Computed values

Q: What does r²SCAN shifted to the HSE06 gap give for KLiSnF4 (P21/m)?
A: The energy at which direct absorption first reaches 1 per micrometre is 4.22 eV, the calculated absorption edge offset above Eg is 0.29 eV, the energy at which direct absorption first reaches 10 per micrometre is 4.26 eV, the optical absorption coefficient for vertical transitions at a wavelength of 589 nm is 0.00 per μm and the ideal PCE at 0.5 μm absorber thickness (direct transitions only) is 0.0 %.

Q: What does r²SCAN+U+rVV10 shifted to the HSE06 gap give for TlCoIrCl6 (C2)?
A: The energy at which direct absorption first reaches 1 per micrometre is 3.34 eV, the calculated absorption edge offset above Eg is 0.07 eV, the energy at which direct absorption first reaches 10 per micrometre is 3.79 eV, the optical absorption coefficient for vertical transitions at a wavelength of 589 nm is 0.00 per μm and the ideal PCE at 0.5 μm absorber thickness (direct transitions only) is 1.9 %.

Task: estimate the r²SCAN shifted to the HSE06 gap+SOC result for AtCl4Rb5 (C2/m).
Answer: energy at which direct absorption first reaches 1 per micrometre 4.09 eV, calculated absorption edge offset above Eg 0.28 eV, energy at which direct absorption first reaches 10 per micrometre 5.47 eV, optical absorption coefficient for vertical transitions at a wavelength of 589 nm 0.00 per μm and ideal PCE at 0.5 μm absorber thickness (direct transitions only) 0.1 %

Task: estimate the r²SCAN+rVV10 shifted to the HSE06 gap result for CuFIK (P3m1).
Answer: energy at which direct absorption first reaches 1 per micrometre 3.15 eV, calculated absorption edge offset above Eg 0.02 eV, energy at which direct absorption first reaches 10 per micrometre 4.76 eV, optical absorption coefficient for vertical transitions at a wavelength of 589 nm 0.00 per μm and ideal PCE at 0.5 μm absorber thickness (direct transitions only) 3.0 %

Q: What does r²SCAN shifted to the HSE06 gap give for GdNaO12P4 (P21/c)?
A: The energy at which direct absorption first reaches 1 per micrometre is 7.72 eV, the calculated absorption edge offset above Eg is 0.05 eV, the energy at which direct absorption first reaches 10 per micrometre is 9.58 eV, the optical absorption coefficient for vertical transitions at a wavelength of 589 nm is 0.00 per μm and the ideal PCE at 0.5 μm absorber thickness (direct transitions only) is 0.0 %.

Q: What does r²SCAN shifted to the HSE06 gap give for bismuth orthotantalate (P-1)?
A: The energy at which direct absorption first reaches 1 per micrometre is 4.45 eV, the calculated absorption edge offset above Eg is 0.25 eV, the energy at which direct absorption first reaches 10 per micrometre is 4.76 eV, the optical absorption coefficient for vertical transitions at a wavelength of 589 nm is 0.00 per μm and the ideal PCE at 0.5 μm absorber thickness (direct transitions only) is 0.0 %.

Task: estimate the r²SCAN shifted to the HSE06 gap result for F6PdSe (R-3).
Answer: energy at which direct absorption first reaches 1 per micrometre 2.97 eV, calculated absorption edge offset above Eg 0.03 eV, energy at which direct absorption first reaches 10 per micrometre 3.11 eV, optical absorption coefficient for vertical transitions at a wavelength of 589 nm 0.00 per μm and ideal PCE at 0.5 μm absorber thickness (direct transitions only) 4.9 %

Task: estimate the r²SCAN shifted to the HSE06 gap result for F8K2Sn (C2/m).
Answer: energy at which direct absorption first reaches 1 per micrometre 6.19 eV, calculated absorption edge offset above Eg 0.04 eV, energy at which direct absorption first reaches 10 per micrometre 6.23 eV, optical absorption coefficient for vertical transitions at a wavelength of 589 nm 0.00 per μm and ideal PCE at 0.5 μm absorber thickness (direct transitions only) 0.0 %

Task: estimate the r²SCAN shifted to the HSE06 gap result for As2BrO10Y5 (C2/m).
Answer: energy at which direct absorption first reaches 1 per micrometre 4.26 eV, calculated absorption edge offset above Eg 0.14 eV, energy at which direct absorption first reaches 10 per micrometre 4.35 eV, optical absorption coefficient for vertical transitions at a wavelength of 589 nm 0.00 per μm and ideal PCE at 0.5 μm absorber thickness (direct transitions only) 0.0 %

Task: estimate the r²SCAN+U shifted to the HSE06 gap result for F6FeMgNa (P321).
Answer: energy at which direct absorption first reaches 1 per micrometre 6.20 eV, calculated absorption edge offset above Eg 0.97 eV, energy at which direct absorption first reaches 10 per micrometre 6.35 eV, optical absorption coefficient for vertical transitions at a wavelength of 589 nm 0.00 per μm and ideal PCE at 0.5 μm absorber thickness (direct transitions only) 0.0 %

Task: estimate the r²SCAN+rVV10 shifted to the HSE06 gap result for CH7N7O4 (Pc).
Answer: energy at which direct absorption first reaches 1 per micrometre 4.17 eV, calculated absorption edge offset above Eg 0.51 eV, energy at which direct absorption first reaches 10 per micrometre 4.38 eV, optical absorption coefficient for vertical transitions at a wavelength of 589 nm 0.00 per μm and ideal PCE at 0.5 μm absorber thickness (direct transitions only) 0.2 %

Q: What does r²SCAN+rVV10 shifted to the HSE06 gap give for Ga2LiNaSe4 (I-4)?
A: The energy at which direct absorption first reaches 1 per micrometre is 3.17 eV, the calculated absorption edge offset above Eg is 0.10 eV, the energy at which direct absorption first reaches 10 per micrometre is 3.81 eV, the optical absorption coefficient for vertical transitions at a wavelength of 589 nm is 0.00 per μm and the ideal PCE at 0.5 μm absorber thickness (direct transitions only) is 3.0 %.

Q: What does r²SCAN+rVV10 shifted to the HSE06 gap give for Cl8Cs2Zr (C2/m)?
A: The energy at which direct absorption first reaches 1 per micrometre is 4.27 eV, the calculated absorption edge offset above Eg is 0.16 eV, the energy at which direct absorption first reaches 10 per micrometre is 4.34 eV, the optical absorption coefficient for vertical transitions at a wavelength of 589 nm is 0.00 per μm and the ideal PCE at 0.5 μm absorber thickness (direct transitions only) is 0.0 %.

Task: estimate the r²SCAN shifted to the HSE06 gap result for BNa3P2 (P21/c).
Answer: energy at which direct absorption first reaches 1 per micrometre 2.85 eV, calculated absorption edge offset above Eg 0.24 eV, energy at which direct absorption first reaches 10 per micrometre 3.05 eV, optical absorption coefficient for vertical transitions at a wavelength of 589 nm 0.00 per μm and ideal PCE at 0.5 μm absorber thickness (direct transitions only) 5.9 %

Task: estimate the r²SCAN shifted to the HSE06 gap result for CuMg3O4 (Cmmm).
Answer: energy at which direct absorption first reaches 1 per micrometre 3.23 eV, calculated absorption edge offset above Eg 0.39 eV, energy at which direct absorption first reaches 10 per micrometre 4.35 eV, optical absorption coefficient for vertical transitions at a wavelength of 589 nm 0.00 per μm and ideal PCE at 0.5 μm absorber thickness (direct transitions only) 2.2 %

Q: What does r²SCAN+rVV10 shifted to the HSE06 gap give for C6H11NO (C2/c)?
A: The energy at which direct absorption first reaches 1 per micrometre is 6.21 eV, the calculated absorption edge offset above Eg is 0.15 eV, the energy at which direct absorption first reaches 10 per micrometre is 6.40 eV, the optical absorption coefficient for vertical transitions at a wavelength of 589 nm is 0.00 per μm and the ideal PCE at 0.5 μm absorber thickness (direct transitions only) is 0.0 %.

Q: What does r²SCAN+U shifted to the HSE06 gap give for CeF6NaNi (P-31c)?
A: The energy at which direct absorption first reaches 1 per micrometre is 6.22 eV, the calculated absorption edge offset above Eg is 1.82 eV, the energy at which direct absorption first reaches 10 per micrometre is 6.71 eV, the optical absorption coefficient for vertical transitions at a wavelength of 589 nm is 0.00 per μm and the ideal PCE at 0.5 μm absorber thickness (direct transitions only) is 0.0 %.

Q: What does r²SCAN shifted to the HSE06 gap give for BaSrCd2O2S2 (P3m1)?
A: The energy at which direct absorption first reaches 1 per micrometre is 3.06 eV, the calculated absorption edge offset above Eg is 0.02 eV, the energy at which direct absorption first reaches 10 per micrometre is 3.86 eV, the optical absorption coefficient for vertical transitions at a wavelength of 589 nm is 0.00 per μm and the ideal PCE at 0.5 μm absorber thickness (direct transitions only) is 3.9 %.

Task: estimate the r²SCAN shifted to the HSE06 gap result for Sr3OS2 (C2/c).
Answer: energy at which direct absorption first reaches 1 per micrometre 3.98 eV, calculated absorption edge offset above Eg 0.36 eV, energy at which direct absorption first reaches 10 per micrometre 4.34 eV, optical absorption coefficient for vertical transitions at a wavelength of 589 nm 0.00 per μm and ideal PCE at 0.5 μm absorber thickness (direct transitions only) 0.0 %

Q: What does r²SCAN shifted to the HSE06 gap give for NaCuF2 (R-3m)?
A: The energy at which direct absorption first reaches 1 per micrometre is 5.66 eV, the calculated absorption edge offset above Eg is 2.07 eV, the energy at which direct absorption first reaches 10 per micrometre is 5.71 eV, the optical absorption coefficient for vertical transitions at a wavelength of 589 nm is 0.00 per μm and the ideal PCE at 0.5 μm absorber thickness (direct transitions only) is 0.0 %.

Q: What does r²SCAN shifted to the HSE06 gap give for F8IRb (P4/nmm)?
A: The energy at which direct absorption first reaches 1 per micrometre is 4.77 eV, the calculated absorption edge offset above Eg is 0.81 eV, the energy at which direct absorption first reaches 10 per micrometre is 5.12 eV, the optical absorption coefficient for vertical transitions at a wavelength of 589 nm is 0.00 per μm and the ideal PCE at 0.5 μm absorber thickness (direct transitions only) is 0.0 %.

Q: What does r²SCAN+rVV10 shifted to the HSE06 gap give for Fr4Se4Ti (I-42m)?
A: The energy at which direct absorption first reaches 1 per micrometre is 3.09 eV, the calculated absorption edge offset above Eg is 0.01 eV, the energy at which direct absorption first reaches 10 per micrometre is 3.32 eV, the optical absorption coefficient for vertical transitions at a wavelength of 589 nm is 0.00 per μm and the ideal PCE at 0.5 μm absorber thickness (direct transitions only) is 3.5 %.

Q: What does r²SCAN+rVV10 shifted to the HSE06 gap give for C9H13F6N2O2PRu (P1)?
A: The energy at which direct absorption first reaches 1 per micrometre is 4.57 eV, the calculated absorption edge offset above Eg is 0.02 eV, the energy at which direct absorption first reaches 10 per micrometre is 5.79 eV, the optical absorption coefficient for vertical transitions at a wavelength of 589 nm is 0.00 per μm and the ideal PCE at 0.5 μm absorber thickness (direct transitions only) is 0.0 %.

Task: estimate the r²SCAN shifted to the HSE06 gap result for Be2F8Na2Sr (R-3m).
Answer: energy at which direct absorption first reaches 1 per micrometre 9.71 eV, calculated absorption edge offset above Eg 0.23 eV, energy at which direct absorption first reaches 10 per micrometre 10.16 eV, optical absorption coefficient for vertical transitions at a wavelength of 589 nm 0.00 per μm and ideal PCE at 0.5 μm absorber thickness (direct transitions only) 0.0 %